DFT results

Compound  Space group  System  Theory  Result
TaTi₃Se₆Te₂  P2/m  in the Hf₃TaSe₆Te₂ lattice  r²SCAN+rVV10  wavenumber of the lowest-lying optical phonon at the Brillouin zone centre (negative if imaginary) -32.24 cm-1
cupric oxide (CuO)  P3m1  -  GGA-PBEsol  wavenumber of the lowest-lying optical phonon at the Brillouin zone centre (negative if imaginary) 38.50 cm-1
ScAgSeTe  R-3m  -  r²SCAN  wavenumber of the lowest-lying optical phonon at the Brillouin zone centre (negative if imaginary) 54.85 cm-1; mean high-frequency relative permittivity 11.26; polarization-averaged long-wavelength refractive index 3.355
In2S2Se  R-3m  -  vdW-DF-cx  wavenumber of the lowest-lying optical phonon at the Brillouin zone centre (negative if imaginary) -46.29 cm-1